At the r2SCAN on HSE06 geometries level, a nearest-neighbor La(Hf)–W(Hf) pair in monoclinic hafnium(IV) oxide (charge -2, spin 3/2, about C1 symmetry, nucleus: Hf with 7 O at 2.01 to 2.25 Å, 3.87 Å from the atom with the most spin) shows a Voronoi atomic spin population ρ of 0.035 electrons.
At the HSE06 level, Pt on Si's site in 4H-SiC in P63mc (4H polytype, charge -2, spin 1, on the hexagonal site of Si, about C3v symmetry, nucleus: Pt with 4 C at 2.09 to 2.13 Å, part of the defect and with the most spin) (remark: the ground state is unsure) shows a Voronoi atomic spin population ρ of 0.770 electrons, a s contribution to the site's PAW-sphere spin magnetisation of 0.001 electrons, an integrated p spin density inside the atomic PAW sphere of 0.050 electrons and a d-projected spin magnetization within the atom's PAW sphere of 0.513 electrons.